amorphous Al2O3 with 7.2 OH per nm², MoO2Cl2 adsorbed on a full inhibitor layer of tris(dimethylamino)(methyl)silane (bound by SiMe(NMe2)3 + H* → SiC5H15N2* + C2H7N; 1.8 per nm²), less one molecule per cell,, 1.11 nm² cell | transition-state theory on optB88-vdW//r2SCAN+rVV10 (remark: not checked against measurements; one patch of a glass that a learned potential made; the slab has a lower form; with estimated vibrations) | Arrhenius activation energy of molecular desorption (400 °C): 1.44 eV | log10 of the rate constant of molecular desorption in s⁻¹ (250 °C): 3.9 | log10 of the rate constant of molecular desorption in s⁻¹ (400 °C): 7.1 | log10 of the rate constant of molecular desorption in s⁻¹ (550 °C): 9.0
electron-impact ion-pair formation from gas-phase GeH₂I₂ giving GeHI₂⁺ and H⁻ | r2SCAN-D4//ωB97X-D3(BJ) (remark: not checked against measurements) | thermochemical threshold energy at 0 K: 10.06 eV
O vacancy next to 2 substitutional N on 2 neighboring O sites, near the interface of amorphous Al₂O₃ on amorphous InGaZnO₄, 2.0 Å from interface 1 on the amorphous Al₂O₃ side | HISS (remark: one site in one model; one charge is only metastable; the glass itself may hold the carrier; includes a wider rearrangement of the stack; the same calculation in HSE06 missed its lab check) | transition level above valence band of amorphous InGaZnO4 (+1/0): 3.73 eV
amorphous indium gallium zinc oxide with an atomic ratio of In:Ga:Zn = 2:1:3, 24 In atoms, no defects, quench #2 | LAK on r2SCAN geometries (remark: such values missed their lab check, which had only other elements; a learned potential made the glass) | mean size of the quadrupole coupling C_Q of ¹¹⁵In (over all): 224 MHz | mean size of the quadrupole coupling C_Q of ¹¹⁵In (over the 15 bonded to 5 O): 229 MHz | mean size of the quadrupole coupling C_Q of ¹¹⁵In (over the 8 bonded to 6 O): 215 MHz
HfO2/SiO2 on Si(110), Si dangling bond (backed by three Si, a centre of the Pb family) near the interface, 0.9 Å into the Si from interface 1, the upper (110) face of Si against SiO2 | HISS (remark: one site in one model; the same calculation in HSE06 failed its lab check) | transition level above valence band of Si (+1/0): 0.42 eV
amorphous indium gallium zinc oxide with an atomic ratio of In:Ga:Zn = 4:2:3, O atom (bonded to 2 In and 1 Zn; to 3 In and 1 Zn without the defect; 2.52 Å from the defect) at an O vacancy holding two H (charge +2; as one H on metal and a hydroxyl; the missing O was bonded to 1 In, 1 Ga and 2 Zn; nearest metals Ga at 1.8 Å, Zn at 2.1 Å, In at 2.5 Å, Zn at 2.9 Å and Zn at 3.5 Å) | DFT (r2SCAN) (remark: such values missed their lab check; a learned potential made the glass) | quadrupole coupling C_Q of ¹⁷O: 4.91 MHz | field-gradient asymmetry η: 0.17
Si2ON2 (Cmc21), interstitial Mg | DFT (r2SCAN) (remark: the guest may have taken a host atom's site; this charge state isn't settled) | Bader charge of the Mg atom (defect charge -3): 1.72 e | Bader charge of the Mg atom (defect charge -4): 1.71 e
L12 Ga₃Sc, r2SCAN-relaxed structure | HSE06 + Boltzmann transport with a constant relaxation time (remark: the same calculation in r2SCAN missed its lab check on Hall coefficients for a constant mean free path) | ordinary weak-field Hall coefficient at 295 K (negative if electron-like): -2.95 ×10⁻¹⁰ m³/C